Calculated properties

With GLLB-SC, we obtain for Cd₂GeSiAs₄ in No. 82 a me* of 0.04 mₑ.

Calculations on LaAcK₂Se₄ in No. 10 with r2SCAN+SOC yield a computed bandgap of 2.6 eV.

With LC-ωPBE, we obtain for ZrMgN₂ in No. 166 a computed minimum direct energy gap of 8.223 eV.

Calculations on EuY2O4I in P4/mmm with MACE-MPA-0 (machine-learned potential) yield a wavenumber of the lowest-lying optical phonon at the Brillouin zone centre (negative if imaginary) of -29.21 cm-1.

Calculations on FrKI2 in R-3m with HSE06 yield a mean atomic volume of 54 Å3/atom.

With PET-OMAD-S (machine-learned potential), we obtain for Ga2Te5 in I4/m (+1.2% uniaxial strain along [001]) an energy relative to the unstrained structure of 0.864 meV per atom and a tension-positive uniaxial stress of 0.778 GPa.

With PBEsol, we obtain for Ag2ZnSnS4 in Pc (+1.5% biaxial strain in the (001) plane) an energy relative to the unstrained structure of 2.774 meV per atom and an average in-plane normal stress (+ tensile, − compressive) of 1.337 GPa.

With SevenNet-0+D3(BJ) (machine-learned potential), we obtain for Sb₄SSeTe₄ in No. 8 a mean atomic volume of 29 Å3/atom.

With PET-MAD-S 1.6 (machine-learned potential), we obtain for W₂ScSi₂ in No. 127 a mean atomic volume of 15 Å3/atom.

With HSE06, we obtain for Zr₆N in No. 162 a wavenumber of the lowest-lying optical phonon at the Brillouin zone centre (negative if imaginary) of 126.8 cm-1.

With HISS, we obtain for Al₂Hf₃B₄ in No. 155 (uniaxial [1-100] strain of +0.8%) a computed bandgap of 0.0 eV.

Calculations on MgHf3N4 in Pm-3m with HSE06 yield a mean atomic volume of 11 Å3/atom.